AgAsSe2 [R-3m, No. 166]; HSE06 + spin-orbit coupling; thermoelectric power of the undoped crystal at room temperature with density-of-states scattering: -476 uV/K; thermoelectric power of the undoped crystal at 600 K with density-of-states scattering: -261 uV/K; thermoelectric power of the undoped crystal at 900 K with density-of-states scattering: -182 uV/K
Ga4As3P [P-43m]; r2SCAN + spin-orbit coupling; thermoelectric power of the undoped crystal at 900 K with density-of-states scattering: -648 uV/K
Ge2Mg6Si [Immm, No. 71]; HSE06 + spin-orbit coupling; thermoelectric power of the undoped crystal at room temperature with density-of-states scattering: -525 uV/K; thermoelectric power of the undoped crystal at 600 K with density-of-states scattering: -295 uV/K; thermoelectric power of the undoped crystal at 900 K with density-of-states scattering: -205 uV/K
lanthanum titanium germanide LaTiGe3 [P6_3/mmc, No. 194]; r2SCAN + spin-orbit coupling (remark: The undoped crystal's own electrons and holes change the coefficient by 10 μV/K or more up to 10²¹ per cm³ at 300 K, up to 10²¹ at 600 K and up to 10²¹ at 900 K, and the second set's often at heavier doping and lower temperature too. Those values, of which some even have their sign reversed, hang on the overlap, and on giving electrons and holes the same relaxation time. HSE06 gives these bands no gap); thermoelectric power of the undoped crystal at room temperature with density-of-states scattering: 3 uV/K; thermoelectric power of the undoped crystal at 600 K with density-of-states scattering: 16 uV/K; thermoelectric power of the undoped crystal at 900 K with density-of-states scattering: 28 uV/K
Cd2OS [Cm, No. 8]; r2SCAN + spin-orbit coupling (remark: The undoped crystal's own electrons and holes change the coefficient by 10 μV/K or more up to 10¹⁸ per cm³ at 600 K and up to 10¹⁹ at 900 K, and the second set's often at heavier doping and lower temperature too. Those values, of which some even have their sign reversed, hang on the gap, and on giving electrons and holes the same relaxation time. r2SCAN usually makes a gap too narrow. HSE06 gives these bands a gap of 1.19 eV); thermoelectric power of the undoped crystal at room temperature with density-of-states scattering: -884 uV/K; thermoelectric power of the undoped crystal at 600 K with density-of-states scattering: -417 uV/K; thermoelectric power of the undoped crystal at 900 K with density-of-states scattering: -266 uV/K
Mg2CoH5 [P4/nmm]; r2SCAN + spin-orbit coupling (remark: The undoped crystal's own electrons and holes change the coefficient by 10 μV/K or more up to 10¹⁹ per cm³ at 600 K and up to 10²⁰ at 900 K, and the second set's often at heavier doping and lower temperature too. Those values, of which some even have their sign reversed, hang on the gap, and on giving electrons and holes the same relaxation time. r2SCAN usually makes a gap too narrow. HSE06 gives these bands a gap of 1.32 eV); thermoelectric power of the undoped crystal at room temperature with density-of-states scattering: -607 uV/K; thermoelectric power of the undoped crystal at 600 K with density-of-states scattering: -331 uV/K; thermoelectric power of the undoped crystal at 900 K with density-of-states scattering: -244 uV/K
BaSe2S [P-421m]; HSE06 + spin-orbit coupling; thermoelectric power of the undoped crystal at 900 K with density-of-states scattering: -1007 uV/K
chalcostibite-type copper antimony diselenide; r2SCAN + spin-orbit coupling (remark: The undoped crystal's own electrons and holes change the coefficient by 10 μV/K or more up to 10¹⁸ per cm³ at 600 K and up to 10²⁰ at 900 K, and the second set's often at heavier doping and lower temperature too. Those values, of which some even have their sign reversed, hang on the gap, and on giving electrons and holes the same relaxation time. r2SCAN usually makes a gap too narrow. HSE06 gives these bands a gap of 1.14 eV); thermoelectric power of the undoped crystal at 600 K with density-of-states scattering: -454 uV/K; thermoelectric power of the undoped crystal at 900 K with density-of-states scattering: -314 uV/K